Calculated properties

Formula; Case; Functional; Remark; Result
Mg-doped InAlP2 (P-4m2, 6.25% of Al sites substituted, 6.8×10²⁰ cm⁻³); chemically ordered alloy, periodic neutral impurities, r2SCAN lattice of the undoped host, spin-orbit coupling neglected; HSE06 on r2SCAN geometries; not checked against measurements; "energy of the conduction valley at 0.21 of the way from Γ to Z relative to the band edge (undoped host) 0.135 eV; change on doping in the energy of the conduction valley at 0.21 of the way from Γ to Z relative to the band edge 0.001 eV; energy of the conduction valley at R relative to the band edge (undoped host) 0.323 eV; change on doping in the energy of the conduction valley at R relative to the band edge -0.017 eV"
Ge-doped InAlP2 (P-4m2, 1.4×10²¹ cm⁻³, 12.5% of In sites substituted); chemically ordered alloy, periodic neutral impurities, r2SCAN lattice of the undoped host, spin-orbit coupling neglected; r²SCAN; not checked against measurements; "energy of the conduction valley at 0.21 of the way from Γ to Z relative to the band edge (undoped host) 0.134 eV; energy of the conduction valley at R relative to the band edge (undoped host) 0.267 eV"